Calculated properties

| crystal | symmetry | system | method | remark | result |
|---|---|---|---|---|---|
| orthorhombic YCuS2 | Pnma | As on the S site (4-fold site), 1 in every 16 substituted | WC | doubtful: the moment doesn't fit the electron count, so bands are partly filled on this k-mesh | net spin magnetisation per cell 0.709 μB; largest on-site spin moment 0.321 μB |
| orthorhombic ordered Ga0.25Al0.75P | Amm2 | neutral missing P atom (next to 4 Al), 32-atom host supercell | DFT (LDA) | - | net spin magnetisation per cell 0.904 μB; largest on-site spin moment 0.066 μB |
| pyrochlore Lu2Ti2O7 | - | Ga on the Ti site, 1 in every 8 substituted | DFT-PBEsol | doubtful: the moment doesn't fit the electron count, so bands are partly filled on this k-mesh | net spin magnetisation per cell 0.792 μB; largest on-site spin moment 0.053 μB |
| monoclinic FrNbOBr4 | C2 | neutral missing Fr atom, 35-atom host supercell | vdW-DF-cx | - | net spin magnetisation per cell 0.999 μB; largest on-site spin moment 0.355 μB |
| ferroelectric LiNbO3 | - | Ru on the Nb site, 1 in every 8 substituted | DFT-r2SCAN | - | net spin magnetisation per cell 3 μB |
| monoclinic MnGeO3 | C2/c | Sb on the Ge site, 1 in every 8 substituted | DFT-PBEsol | not the ground state | net spin magnetisation per cell 39 μB; largest on-site spin moment 4.213 μB |
| BiInSb2Te6 | - | As on the Te site (next to 1 In and 2 Sb) in a sheet, 1 in every 12 substituted | HLE17 | doubtful | net spin magnetisation per cell 1 μB |
| tetragonal YSc2In3N6 | P4/mmm | neutral missing In atom (site 1 of 2), 48-atom host supercell | DFT-r2SCAN | doubtful: the moment doesn't fit the electron count, so bands are partly filled on this k-mesh | net spin magnetisation per cell 0.871 μB; largest on-site spin moment 0.115 μB |